Calculated properties

DFT (r2SCAN) predicts that NbVCo2Sn2 intermetallic (#194) has a shear modulus of 72 GPa and a Young's modulus of 186 GPa.
hybrid DFT (HSE06) gives KLiSi2O5 (#4) a calculated band gap of 6.63 eV.
DFT (r2SCAN) predicts that Sr2IrSi3 (P6/mmm) has a formation energy of -0.64 eV/atom.
DD-r2SCANH with spin-orbit coupling predicts that ordered AuI0.75Cl0.25 (#35) has an excess of the least direct gap over the band gap by DD-r2SCANH of 0.29 eV.